* Ga2Al2NP3 in Cm: DFT-PBEsol mean atomic volume 18.0 Å³ per atom
* trigonal Fe$_{3}$Co$_{2}$Pt in P$\bar{3}$m1, (10$\bar{1}$0) surface plane, 10.5 Å film: DFT-r2SCAN surface formation energy 2.24 J/m2
* NaAlP$_{2}$Se$_{6}$, neutral sodium vacancy (V$_{\mathrm{Na}}$) in a sheet, 40-atom cell: DFT-PBEsol vacuum work function 6.11 eV
* monoclinic Hf$_{2}$TiC$_{2}$ in C2/m, (100) surface plane, 9.5 Å film: DFT-PBEsol density of states within about 0.2 eV of the Fermi energy 0.634 states/eV per atom
* HfCoSi in P4/nmm, (100) surface, 7.4 Å film: DFT-HSE06 (remark: doubtful: it includes the strain energy of another functional's geometry) surface formation energy 2.67 J/m2
* α-TiAu, magnesium-on-titanium substitution (Mg$_{\mathrm{Ti}}$), 1 in 16: DFT-HSE06 substitution energy E$_{sub}$ 1.01 eV
* α-VIr in Cmmm: DFT-PBEsol density of states within about 0.4 eV of the Fermi energy 0.758 states/eV per atom
* tetragonal Ir$_{4}$Rh in I4/m, (110) surface plane, 12.8 Å film: DFT-HSE06 calculated energy gap 0.00 eV
* cotunnite hafnia in Pnma, tungsten-on-hafnium substitution (W$_{\mathrm{Hf}}$), 1 in 8: DFT (LDA) net spin magnetisation per cell 2 μB, largest on-site spin moment 1.336 μB
* Pb4SSe2Te in R3m, neutral Se-on-Te antisite, 32-atom cell, from the pure elements: DFT-HSE06 (remark: doubtful: it includes the strain energy of another functional's geometry) formation energy -0.25 eV
* R-Nb2O5 in C2/m: DFT-HSE06 calculated widest DOS gap near the Fermi level E$_{F}$ 3.856 eV, calculated E$_{gap}$ (HOMO-LUMO) 3.856 eV; vs expt.: Nb2O5 (phase not stated): band gap 3.4 eV (approximate)
* monoclinic CsBeBr$_{3}$ in C2/m: DFT-HSE06 calculated widest DOS gap near the Fermi level E$_{F}$ 5.877 eV, calculated E$_{gap}$ (HOMO-LUMO) 5.877 eV
* rhombohedral Mg$_{3}$CdZn$_{2}$S$_{6}$ in R3m, neutral magnesium vacancy (V$_{\mathrm{Mg}}$) (site 2 of 3), 48-atom cell, from the pure elements: DFT-HSE06 (remark: doubtful: it includes the strain energy of another functional's geometry) formation energy 6.41 eV
* orthorhombic ZnSiO$_{3}$ (zinc metasilicate) in Pnc2, (010) surface plane, 3.6 Å film: DFT-HSE06 mean nearest-neighbor separation 1.752 Å, geometric slab thickness excluding atomic radii 2.342 Å, closest atom–atom distance 1.624 Å
* monoclinic Y$_{2}$PbTe$_{4}$ in C2/m, (001) surface plane, 6.8 Å film: BEEF-vdW ionization potential 5.66 eV
* LaSmN2 in P4/mmm: MACE-MPA-0 (machine-learned potential) Debye temperature from elastic constants 420.1 K